Formula & Symmetry & Case & Functional & Remark & Result \\
\hline
amorphous Si0.8La0.2OxNy (N/(N+O) = 0.62) & - & - & r2SCAN+U with HSE06's shift & a learned potential made the glass & computed optical gap E_opt from Tauc extrapolation 4.404 eV; real part of the refractive index at 633 nm 1.957 \\
amorphous Al0.6Sc0.4O1.5 on GaN & - & - & DFT-r2SCAN & a learned potential made the glass & insulator density 3.272 g/cm³; high-frequency dielectric constant of the insulator 3.285 \\
ferroelectric orthorhombic hafnium(IV) oxide & - & substitutional Co impurity at the Hf site (Co_Hf) & r2SCAN with HSE06 band edges & - & (+3/+2) CTL above the VBM 0.12 eV; (+3/+2) CTL below the CBM 5.97 eV; (+2/+1) CTL above the VBM 0.80 eV; (+2/+1) CTL below the CBM 5.28 eV; (+1/0) CTL above the VBM 1.12 eV; (+1/0) CTL below the CBM 4.96 eV \\
La3Pt7Au2 & R-3m & 197Au Mössbauer spectrum & DFT-r2SCAN & - & quadrupole splitting ΔEQ of Au -2.84 mm/s; principal EFG component Vzz at the Au site -26.8 ×10²¹ V/m²; quadrupole asymmetry parameter for gold 0.00 \\
orthorhombic Y2Co2IrB6 & Cmmm & Mössbauer hyperfine parameters of 193Ir & DFT-r2SCAN & - & quadrupole splitting ΔEQ of Ir -4.56 mm/s; principal EFG component Vzz at the Ir site -27.9 ×10²¹ V/m²; quadrupole asymmetry parameter for iridium 0.61 \\
tetragonal BaSiAs2 & I-42d & - & r2SCAN+rVV10 & - & single-axis rms displacement u_rms (Ba, 298 K) 0.110 Å; single-axis rms displacement u_rms (Si, 298 K) 0.091 Å; single-axis rms displacement u_rms (As, 298 K) 0.102 Å \\
C2/m CoGe(001) on P-4m2 AlGaAs2(001) [zincblende (100)] & - & - & r2SCAN+rVV10 & - & interfacial dipole shift -0.19 eV \\
Ru2RhPt6 & C2/m & - & DFT-r2SCAN & - & quadrupole asymmetry parameter for ruthenium 0.63 \\
beta-mercury tetraborate & - & - & DFT-r2SCAN & - & principal EFG component Vzz at the Hg site -7.60 ×10²¹ V/m²; quadrupole asymmetry parameter for mercury 0.42; magnitude of the Hg quadrupole coupling constant 71.1 MHz; highest Hg NQR frequency 36.6 MHz \\
SrAl2O4 & P21 & - & DFT-r2SCAN & - & refractive index with the optical electric field at polar angle 20° from the z-axis and azimuthal angle 180° from the x-axis 1.658; refractive index with the optical electric field at polar angle 70° from the z-axis and azimuthal angle 0° from the x-axis 1.669 \\
hexagonal SrIr6SiAs3 & P-6m2 & - & DFT-r2SCAN & - & shear modulus 55.4 GPa; elastic modulus 153 GPa; universal elastic anisotropy (AU) 3.9 \\
Cu2WO4 & P-1 & at 300 K & DFT-r2SCAN & - & heat-capacity-weighted relative anharmonic linewidth (% of phonon frequency) 3.2 \\